## Si0.5Ge0.5(100)-(2×1), with one Cl on each dimer atom, reaction GeCl4 → GeCl3* + Cl* (opening one of the surface's Si-Ge bonds), 1.22 nm² cell
r2SCAN+rVV10 results
remark: one random arrangement of the alloy
Ge-Ge separation at the saddle point (bond formed in the reaction): 3.16 Å
Cl–Si separation at the saddle point for the bond that forms: 2.40 Å
dTS(Ge–Cl) of the bond cleaved in the reaction: 2.30 Å
dTS(Ge–Si) of the bond cleaved in the reaction: 3.32 Å
TS imaginary frequency (lower bound): 145 cm^-1
zero-point correction to the activation energy measured from the separated reactants: -0.01 eV